CsSnTe2S (space group P-1, triclinic), substitutional K on the Cs site, 12.5% K by sX-LDA → calculated maximum bandgap in the neighbourhood of the Fermi energy 1.198 eV, calculated energy gap between occupied and unoccupied states 1.198 eV
Na3LiTi4Ir4Sn4 (space group P-43m, cubic) by GGA-PBEsol → absorption edge at α = 10 μm⁻¹ 1.514 eV, reflectance at 589 nm 62.17 %, real refractive index (589 nm) 4.363, extinction coefficient k at 589 nm 4.168, real refractive index (193 nm) 1.722, extinction coefficient k at 193 nm 2.299
CoAlGe (space group P4/nmm, tetragonal), substitutional Sn on the Ge site, 1 in 8 by GGA-PBEsol → density of states within about 0.4 eV of the Fermi energy 0.474 states/eV per atom, DOS spin polarization near EF 12.38 %, net spin magnetisation per cell 3.392 μ_B, largest local spin magnetic moment μ_spin 0.468 μ_B
triiron tetraoxide (Fe3O4) (space group Amm2, orthorhombic) by r²SCAN → lattice parameter along the a axis 9.841 Å, unit cell dimension b 2.781 Å, lattice parameter c 9.830 Å
LaZnNiGe2 (space group I-4m2, tetragonal), substitutional In on the Zn site, 1 in 5 by HSE → density of states within about 0.4 eV of the Fermi energy 0.195 states/eV per atom
Cs2MgI4 (100) (space group I4/mmm, tetragonal), 8.7 Å film by PBEsol+D3 → IP 4.76 eV
Ta2NbWCo8 (space group P3m1, trigonal), neutral C at an interstitial site, 36-atom cell by r²SCAN+rVV10 → density of states within about 0.4 eV of the Fermi energy 1.091 states/eV per atom, DOS spin polarization near EF -21.60 %, net spin magnetisation per cell 37.8 μ_B, largest local spin magnetic moment μ_spin 1.821 μ_B
Sc9ZrAl2 (space group P4/mmm, tetragonal), substitutional Ga on the Al site, 1 in 4 by LDA (remark: doubtful: it includes the strain energy of another functional's geometry) → substitution energy E_sub -0.30 eV
Ti2NbGe6, (001) film, about 14 Å thick ({0001} on the underlying hexagonal axes), with Zr for the outermost Ti by optB88-vdW → calculated band-gap energy 0.00 eV
HfZr3Se6Te2 (space group P3m1, trigonal), neutral Te self-interstitial, 36-atom cell, from the pure elements by HSE06+D3(BJ) (remark: doubtful: it includes the strain energy of another functional's geometry) → formation energy 1.96 eV
Au4InSi (100) (space group P-1, triclinic), 13.4 Å film by LDA (remark: doubtful: it includes the strain energy of another functional's geometry) → specific surface energy 1.02 J/m^2
Mg2MoWN4 (space group C2/m, monoclinic) by SevenNet-0 (machine-learned potential) → average volume per atom 9.9 Å³ per atom